Calculated properties

180° DW on (100) in o-ZrO$_2$ (Pca21), tetragonal pattern unchanged across the wall, polar layers lined up, nonpolar axes a and b strained by -1.5% and 0%, respectively
functional: r²SCAN+rVV10
average zirconium bond length within a domain: 2.153 Å
mean bond length of Zr at the wall: 2.150 Å
average Zr bond length in the activated state for wall propagation: 2.158 Å